DFT results

- ZrMo2O8 (P-3m1, trigonal), isolated sheet, 1 layer thick: PBE+D3(BJ) average distance from each atom to its closest neighbor 1.782 angstrom, height difference Δz between the highest and lowest atoms 6.945 angstrom, unit-cell edge length a 5.891 angstrom
- Hf2P3I3 (Pm, monoclinic), isolated sheet, number of layers: 2: PBE (remark: doubtful: differences from other cells or methods may come from unequal k-meshes, smearings or other settings) density of states within about 0.2 eV of the Fermi energy 0.214 states/eV per atom
- SrCeO3 (11-20) surface (P3m1, trigonal), film thickness 5.7 Å: PBEsol average distance from each atom to its closest neighbor 2.206 angstrom, z_max − z_min of the slab's atomic positions 4.284 angstrom, minimum interatomic distance 2.078 angstrom
- HgInGaTe4 (I-4, tetragonal), cadmium replacing indium, 1 out of 5: LDA (remark: doubtful: it includes the strain energy of another functional's geometry) energy of substitution 0.56 eV